Calculated properties

Task: estimate the r2SCAN result for an O atom (bonded to 1 Ga and 2 Zn; to 1 Ga and 3 Zn without the defect; 2.23 Å from the defect) at interstitial H (charge +1; as a hydroxyl; nearest metals Ga at 2.4 Å, Zn at 2.5 Å, Zn at 2.6 Å, In at 2.9 Å and Zn at 2.9 Å) in amorphous InGaZnO4 (cooled at 270 K/ps) (remark: such values missed their lab check; a learned potential made the glass; includes a lasting rearrangement of the glass).
Answer: ¹⁷O quadrupole coupling C_Q (eQV_zz/h) 4.25 MHz and EFG asymmetry parameter η 0.68

Q: What does r2SCAN with semicore states give for an O atom (bonded to 3 Ga at 1.88 to 1.89 Å) in a-In-Ga-O (cation ratio In:Ga = 1:5) (defect-free, quenched sample 1) (remark: such values missed their lab check; a learned potential made the glass)?
A: The ¹⁷O quadrupole coupling C_Q (eQV_zz/h) is 5.59 MHz.

Task: estimate the HSE06 on r2SCAN geometries result for an O atom (bonded to 3 In; to 2 In and 1 Zn without the defect; 3.53 Å from the defect) at an O vacancy (charge +2; the missing O was bonded to 1 In and 3 Zn; nearest metals Zn at 1.8 Å, Zn at 2.7 Å, In at 3.1 Å, Zn at 3.5 Å and Ga at 3.6 Å) in amorphous In-Ga-Zn oxide (In:Ga:Zn = 2:1:2) (remark: such values missed their lab check; a learned potential made the glass; includes a lasting rearrangement of the glass; the sign means little, as η is near 1).
Answer: ¹⁷O quadrupole coupling C_Q (eQV_zz/h) -4.89 MHz

Task: estimate the LAK on r2SCAN geometries result for an O atom (bonded to 1 In and 3 Zn; 3.56 Å from the defect) at interstitial H (charge +1; as a hydroxyl; nearest metals Zn at 2.4 Å, Zn at 2.6 Å, Zn at 2.6 Å, In at 2.7 Å and In at 2.8 Å) in amorphous In-Zn oxide (In:Zn = 1:2) (remark: such values missed their lab check; a learned potential made the glass).
Answer: ¹⁷O quadrupole coupling C_Q (eQV_zz/h) 2.04 MHz

Task: estimate the HSE06 on r2SCAN geometries result for an O atom (bonded to 2 In, 1 Ga and 1 Zn; 2.34 Å from the defect) at interstitial H (charge +1; as a hydroxyl; nearest metals Ga at 2.4 Å, Zn at 2.6 Å, In at 2.6 Å, Ga at 2.7 Å and Zn at 2.9 Å) in amorphous indium gallium zinc oxide with an atomic ratio of In:Ga:Zn = 1:3:2 (remark: such values missed their lab check; a learned potential made the glass; the sign means little, as η is near 1).
Answer: ¹⁷O quadrupole coupling C_Q (eQV_zz/h) -3.37 MHz

Task: estimate the HSE06 on r2SCAN geometries result for an O atom (bonded to 1 In and 2 Ga; 3.28 Å from the defect) at an O vacancy (charge 0; the missing O was bonded to 2 In and 2 Ga; nearest metals Ga at 1.5 Å, Ga at 1.9 Å, In at 2.4 Å, In at 2.5 Å and Zn at 3.5 Å) in amorphous indium gallium zinc oxide with an atomic ratio of In:Ga:Zn = 4:2:3 (remark: such values missed their lab check; a learned potential made the glass; it may ionize in a larger cell).
Answer: ¹⁷O quadrupole coupling C_Q (eQV_zz/h) 5.86 MHz

Q: What does r2SCAN give for an O atom (bonded to 2 In and 1 Ga; 2.47 Å from the defect) at an O vacancy holding one H (charge +1; as H on metal; the missing O was bonded to 1 In and 2 Ga; nearest metals Ga at 2.1 Å, Ga at 2.5 Å, In at 3.1 Å, Ga at 3.2 Å and Ga at 3.6 Å) in a-In-Ga-O (cation ratio In:Ga = 2:1) (remark: such values missed their lab check; a learned potential made the glass)?
A: The ¹⁷O quadrupole coupling C_Q (eQV_zz/h) is 4.66 MHz and the EFG asymmetry parameter η is 0.44.

Task: estimate the HSE06 on r2SCAN geometries result for an O atom (bonded to 1 In and 2 Ga; 2.65 Å from the defect) at an O vacancy holding two H (charge 0; as two H on metals; the missing O was bonded to 1 In and 2 Ga; nearest metals Ga at 1.9 Å, In at 2.4 Å, In at 3.1 Å, Ga at 3.3 Å and Ga at 3.4 Å) in a-In-Ga-O (cation ratio In:Ga = 1:2) (remark: such values missed their lab check; a learned potential made the glass; includes a lasting rearrangement of the glass).
Answer: ¹⁷O quadrupole coupling C_Q (eQV_zz/h) 5.18 MHz

Task: estimate the r2SCAN result for an O atom (bonded to 4 In; 3.14 Å from the defect) at an O vacancy holding two H (charge 0; as two H on metals; the missing O was bonded to 4 In; nearest metals In at 2.1 Å, In at 2.2 Å, In at 2.3 Å, In at 2.3 Å and In at 3.4 Å) in amorphous In-Ga-Zn oxide (In:Ga:Zn = 10:1:1) (remark: such values missed their lab check; a learned potential made the glass).
Answer: ¹⁷O quadrupole coupling C_Q (eQV_zz/h) -1.72 MHz and EFG asymmetry parameter η 0.27

Task: estimate the r2SCAN with semicore states result for an O atom (bonded to 2 In and 2 Zn at 1.95 to 2.17 Å) in amorphous indium gallium zinc oxide with an atomic ratio of In:Ga:Zn = 2:1:1 (defect-free, quenched sample 6) (remark: such values missed their lab check; a learned potential made the glass).
Answer: ¹⁷O quadrupole coupling C_Q (eQV_zz/h) -2.08 MHz

Q: What does HSE06 on r2SCAN geometries give for an O atom (bonded to 3 Zn; 2.98 Å from the defect) at an O vacancy (charge +2; the missing O was bonded to 4 Zn; nearest metals Zn at 2.1 Å, Zn at 2.3 Å, Zn at 2.3 Å, Zn at 2.4 Å and Zn at 2.9 Å) in amorphous Ga-Zn oxide (Ga:Zn = 1:5) (remark: such values missed their lab check; a learned potential made the glass)?
A: The ¹⁷O quadrupole coupling C_Q (eQV_zz/h) is 5.36 MHz.

Q: What does HSE06 on r2SCAN geometries give for an O atom (bonded to 4 In; 3.80 Å from the defect) at interstitial H (charge -1; as H on metal; nearest metals In at 1.8 Å, In at 2.2 Å, In at 2.5 Å, In at 3.0 Å and In at 3.1 Å) in a-In-Ga-O (cation ratio In:Ga = 3:1) (remark: such values missed their lab check; a learned potential made the glass; usually not the lowest form at this charge)?
A: The ¹⁷O quadrupole coupling C_Q (eQV_zz/h) is -2.06 MHz.